compound, system, theory, remark, result
"indium gallium oxide (amorphous, 2 In per 1 Ga)", "O atom (bonded to 2 In and 2 Ga; 3.35 Å from the defect) at an O vacancy (charge +2; the missing O was bonded to 2 In and 1 Ga; nearest metals Ga at 2.6 Å, In at 2.6 Å, In at 2.8 Å, In at 3.2 Å and In at 3.4 Å)", HSE06 on r²SCAN geometries, such values missed their lab check; a learned potential made the glass; includes a lasting rearrangement of the glass, ¹⁷O quadrupole coupling C_Q (eQV_zz/h) 2.72 MHz
"indium gallium oxide (amorphous, 1 In per 1 Ga)", "O atom (bonded to 3 In at 2.00 to 2.05 Å), sample 6, generated by quenching, no defect introduced", LAK on r²SCAN geometries, such values missed their lab check; a learned potential made the glass, ¹⁷O quadrupole coupling C_Q (eQV_zz/h) 5.50 MHz
amorphous In-Ga oxide (In:Ga = 1:5), "O atom (bonded to 3 Ga at 1.85 to 1.87 Å) (the higher in coupling of 2 such), defect-free, quenched sample 3", LAK on r²SCAN geometries, such values missed their lab check; a learned potential made the glass, ¹⁷O quadrupole coupling C_Q (eQV_zz/h) 6.63 MHz
"gallium zinc oxide (amorphous, 5 Ga per 1 Zn)", "O atom (bonded to 2 Ga and 1 Zn; 3.65 Å from the defect) at an O vacancy (charge +2; the missing O was bonded to 2 Ga and 2 Zn; nearest metals Ga at 2.2 Å, Ga at 2.4 Å, Zn at 2.5 Å, Zn at 2.8 Å and Ga at 3.4 Å)", LAK on r²SCAN geometries, such values missed their lab check; a learned potential made the glass, ¹⁷O quadrupole coupling C_Q (eQV_zz/h) 5.00 MHz
glassy Ga2O3, "O atom (bonded to 3 Ga; 2.82 Å from the defect) at an O vacancy holding one H (charge +1; as H on metal; the missing O was bonded to 3 Ga; nearest metals Ga at 1.7 Å, Ga at 1.9 Å, Ga at 2.8 Å, Ga at 2.9 Å and Ga at 3.2 Å)", LAK on r²SCAN geometries, such values missed their lab check; a learned potential made the glass, ¹⁷O quadrupole coupling C_Q (eQV_zz/h) 3.97 MHz
amorphous Ga-Zn oxide (Ga:Zn = 1:5), "O atom (bonded to 1 Ga and 2 Zn; 3.60 Å from the defect) at interstitial H (charge -1; as H on metal; nearest metals Zn at 1.6 Å, Ga at 1.7 Å, Ga at 3.1 Å, Zn at 3.2 Å and Zn at 3.4 Å)", r²SCAN, such values missed their lab check; a learned potential made the glass; usually not the lowest form at this charge, ¹⁷O quadrupole coupling C_Q (eQV_zz/h) 4.11 MHz; η (EFG) 0.68
"gallium zinc oxide (amorphous, 2 Ga per 1 Zn)", "O atom (bonded to 2 Ga and 1 Zn at 1.81 to 1.95 Å) (the lower in coupling of 2 such), sample 7, generated by quenching, no defect introduced", r²SCAN with semicore states, such values missed their lab check; a learned potential made the glass, ¹⁷O quadrupole coupling C_Q (eQV_zz/h) 4.74 MHz
amorphous InGaZnO4, "O atom (bonded to 2 In, 1 Ga and 1 Zn; to 2 In and 2 Ga without the defect; 2.80 Å from the defect) at an O vacancy with one H 2.3 Å away (charge -1; as H on metal; the missing O was bonded to 1 In and 2 Ga; the metals nearest to the vacant site are Ga at 1.5 Å, Zn at 1.6 Å, Zn at 2.3 Å, Ga at 2.5 Å and Ga at 3.0 Å)", r²SCAN, "such values missed their lab check; a learned potential made the glass; metals trap two of the electrons, and in HSE06 such forms are almost never as stable as charge +1", ¹⁷O quadrupole coupling C_Q (eQV_zz/h) 3.75 MHz; η (EFG) 0.67